the gas-phase dissociative electron attachment e⁻ + SiMe2(OH) → SiMe2 + OH⁻
functional: ωB97M-V//ωB97X-D3(BJ)
remark: not checked against measurements
0 K thermochemical limit for the reaction: 2.47 eV

the gas-phase dissociative ionization e⁻ + MoO2EtCl → MoO2Cl + C2H5⁺ + 2 e⁻
functional: r2SCAN-D4//ωB97X-D3(BJ)
remark: not checked against measurements
0 K thermochemical limit for the reaction: 11.06 eV

the gas-phase dissociative electron attachment e⁻ + TaFCl3 → TaFCl2 + Cl⁻
functional: PBE0-D3(BJ)//ωB97X-D3(BJ)
remark: not checked against measurements; a ground state's spin is unsure
0 K thermochemical limit for the reaction: 0.81 eV

gas-phase DEA reaction SnCl(NH<sub>2</sub>) + e⁻ → Sn(NH<sub>2</sub>) + Cl⁻
functional: CCSD(T)//ωB97X-D3(BJ)
remark: not checked against measurements
0 K thermochemical limit for the reaction: 0.55 eV

gas-phase dissociative electron attachment e⁻ + InMe2(tBu) → InMe(tBu)⁻ + CH3
functional: ωB97M-V//ωB97X-D3(BJ)
remark: not checked against measurements
0 K thermochemical limit for the reaction: 1.32 eV

gas-phase dissociative electron attachment e⁻ + GeCpMe3 → GeCpMe2 + CH3⁻
functional: PBE0-D3(BJ)//ωB97X-D3(BJ)
remark: not checked against measurements
0 K thermochemical limit for the reaction: 3.37 eV

gas-phase dissociative electron attachment e⁻ + InH(NEtMe) → InH⁻ + NEtMe
functional: B2GP-PLYP-D3(BJ)//ωB97X-D3(BJ)
remark: not checked against measurements
0 K thermochemical limit for the reaction: 0.87 eV

gas-phase dissociative ionization e⁻ + MePO3H2 → CH3P(O)OH + OH⁺ + 2 e⁻, parent molecule: methylphosphonic acid
functional: B2GP-PLYP-D3(BJ)//ωB97X-D3(BJ)
remark: not checked against measurements
0 K thermochemical limit for the reaction: 17.97 eV

gas-phase dissociative electron attachment e⁻ + CH2=C=O → CO + CH2⁻, parent molecule: ketene
functional: B2GP-PLYP-D3(BJ)//ωB97X-D3(BJ)
remark: not checked against measurements
0 K thermochemical limit for the reaction: 2.83 eV

the gas-phase ion-pair formation e⁻ + IrO2(OH) → IrO2⁺ + OH⁻ + e⁻
functional: r2SCAN-D4//ωB97X-D3(BJ)
remark: not checked against measurements
0 K thermochemical limit for the reaction: 12.65 eV

gas-phase DEA reaction ZrH<sub>2</sub>F + e⁻ → ZrH<sub>2</sub> + F⁻
functional: B2GP-PLYP-D3(BJ)//ωB97X-D3(BJ)
remark: not checked against measurements
0 K thermochemical limit for the reaction: 3.59 eV

gas-phase dissociative electron attachment e⁻ + TMDSO → (CH3)2SiHOSi(CH3)2⁻ + H, parent molecule: 1,1,3,3-tetramethyldisiloxane
functional: B2GP-PLYP-D3(BJ)//ωB97X-D3(BJ)
remark: not checked against measurements
0 K thermochemical limit for the reaction: 2.93 eV

gas-phase electron–SeOBr<sub>2</sub> collision process yielding the SeOBr⁺ fragment ion, a neutral Br atom and 2 free electrons
functional: r2SCAN-D4//ωB97X-D3(BJ)
remark: not checked against measurements
0 K thermochemical limit for the reaction: 11.16 eV

gas-phase dissociative ionization e⁻ + GeH2(iBu) → GeH2 + iBu⁺ (rearranged) + 2 e⁻
functional: B2GP-PLYP-D3(BJ)//ωB97X-D3(BJ)
remark: not checked against measurements
0 K thermochemical limit for the reaction: 8.56 eV

capture of a free electron by vapor-phase WCl<sub>3</sub>(OH) with dissociation to WCl<sub>3</sub>⁻ + OH
functional: B2GP-PLYP-D3(BJ)//ωB97X-D3(BJ)
remark: not checked against measurements
0 K thermochemical limit for the reaction: 2.49 eV

gas-phase electron-impact dissociative ionization Zn(OH)<sub>2</sub> + e⁻ → OH⁺ + Zn(OH) + 2e⁻
functional: B2GP-PLYP-D3(BJ)//ωB97X-D3(BJ)
remark: not checked against measurements
0 K thermochemical limit for the reaction: 17.11 eV

gas-phase dissociative electron attachment e⁻ + BMe2(NSi2H6) → BMe2 + NSi2H6⁻
functional: r2SCAN-D4//ωB97X-D3(BJ)
remark: not checked against measurements
0 K thermochemical limit for the reaction: 2.52 eV

the gas-phase dissociative ionization e⁻ + FeCl2(CO)2 → FeCl2(CO)⁺ + CO + 2 e⁻
functional: r2SCAN-D4//ωB97X-D3(BJ)
remark: not checked against measurements
0 K thermochemical limit for the reaction: 9.90 eV

Al(SiH<sub>3</sub>) + Cl⁺ + 2e⁻ channel in the electron ionization of gas-phase Al(SiH<sub>3</sub>)Cl
functional: PBE0-D3(BJ)//ωB97X-D3(BJ)
remark: not checked against measurements
0 K thermochemical limit for the reaction: 16.88 eV

polar dissociation of an isolated SnH<sub>3</sub>(SiH<sub>3</sub>) molecule to SnH<sub>2</sub>(SiH<sub>3</sub>)⁺ and H⁻ by electron impact
functional: ωB97M-V//ωB97X-D3(BJ)
remark: not checked against measurements
0 K thermochemical limit for the reaction: 9.51 eV

gas-phase dissociative ionization e⁻ + InMe(SMe) → In(SMe) + CH3⁺ + 2 e⁻
functional: CCSD(T)//ωB97X-D3(BJ)
remark: not checked against measurements
0 K thermochemical limit for the reaction: 10.63 eV

the gas-phase dissociative ionization e⁻ + AuCl(PH3) → Au(PH3) + Cl⁺ + 2 e⁻
functional: CCSD(T)//ωB97X-D3(BJ)
remark: not checked against measurements
0 K thermochemical limit for the reaction: 17.32 eV

gas-phase electron–ScCl<sub>3</sub>(PH<sub>3</sub>) collision process yielding the ScCl<sub>2</sub>(PH<sub>3</sub>)⁺ fragment ion, a neutral Cl atom and 2 free electrons
functional: PBE0-D3(BJ)//ωB97X-D3(BJ)
remark: not checked against measurements
0 K thermochemical limit for the reaction: 11.46 eV

the gas-phase ion-pair formation e⁻ + GaMe(SiMe3) → GaMe⁺ + SiMe3⁻ + e⁻
functional: r2SCAN-D4//ωB97X-D3(BJ)
remark: not checked against measurements
0 K thermochemical limit for the reaction: 8.34 eV

gas-phase dissociative electron attachment e⁻ + BH(OEt) → BH⁻ + OEt
functional: PBE0-D3(BJ)//ωB97X-D3(BJ)
remark: not checked against measurements; a structure keeps a stray imaginary mode
0 K thermochemical limit for the reaction: 4.87 eV

SiF<sub>3</sub> + Br⁺ + 2e⁻ channel in the electron ionization of gas-phase SiF<sub>3</sub>Br
functional: ωB97M-V//ωB97X-D3(BJ)
remark: not checked against measurements
0 K thermochemical limit for the reaction: 15.96 eV

gas-phase dissociative electron attachment e⁻ + TiCp(OH)3 → TiCp(OH)2 + OH⁻
functional: r2SCAN-D4//ωB97X-D3(BJ)
remark: not checked against measurements
0 K thermochemical limit for the reaction: 2.56 eV

gas-phase dissociative ionization e⁻ + Nb(NtBu)(NEt2)3 → Nb(NtBu)(NEt2)2 + NEt2⁺ (rearranged) + 2 e⁻
functional: PBE0-D3(BJ)//ωB97X-D3(BJ)
remark: not checked against measurements
0 K thermochemical limit for the reaction: 8.64 eV

capture of a free electron by vapor-phase WCl<sub>2</sub>(NH<sub>2</sub>) with dissociation to WCl<sub>2</sub>⁻ + NH<sub>2</sub>
functional: B2GP-PLYP-D3(BJ)//ωB97X-D3(BJ)
remark: not checked against measurements; a ground state's spin is unsure
0 K thermochemical limit for the reaction: 2.31 eV

gas-phase ion-pair formation e⁻ + InMe2(acac) → InMe2⁺ + acac⁻ + e⁻, acac: acetylacetonato
functional: B2GP-PLYP-D3(BJ)//ωB97X-D3(BJ)
remark: not checked against measurements
0 K thermochemical limit for the reaction: 7.21 eV

polar dissociation of an isolated RhBr<sub>2</sub> molecule to RhBr⁺ and Br⁻ by electron impact
functional: ωB97M-V//ωB97X-D3(BJ)
remark: not checked against measurements
0 K thermochemical limit for the reaction: 7.93 eV

gas-phase dissociative ionization e⁻ + Co(CO)2(NO)(NCMe) → Co(CO)2(NCMe) + NO⁺ + 2 e⁻, NCMe: acetonitrile
functional: B2GP-PLYP-D3(BJ)//ωB97X-D3(BJ)
remark: not checked against measurements; spin-contaminated
0 K thermochemical limit for the reaction: 11.32 eV